{"compound": "Ba₂IrNbO₆", "space_group": "P6₃mc, No. 186", "system": "potassium on the barium site", "method": "the study of a defect (r2SCAN, against HSE06's band edges, with one trapped carrier's self-interaction removed)", "ΔHf of the defect at EF = E_VBM + Eg/2 in its most favorable growth limit [eV]": -1.00}
{"compound": "double perovskite Sr2AlTaO6", "space_group": "Fm-3m", "system": "N on O's site", "method": "the study of a defect (r2SCAN, against HSE06's band edges)", "ΔHf of the defect at EF = E_VBM + Eg/2 in its most favorable growth limit [eV]": 1.18}
{"compound": "MgZnZrSiN4", "space_group": "Pc", "system": "C on N's site", "method": "the study of a defect (r2SCAN, against HSE06's band edges)", "ΔHf of the defect at EF = E_VBM + Eg/2 in its most favorable growth limit [eV]": 2.45}
{"compound": "CuZnBeAlTe4", "space_group": "I-4", "system": "interstitial H", "method": "the study of a defect (r2SCAN+rVV10, against HSE06's band edges)", "ΔHf of the defect at EF = E_VBM + Eg/2 in its most favorable growth limit [eV]": 1.38}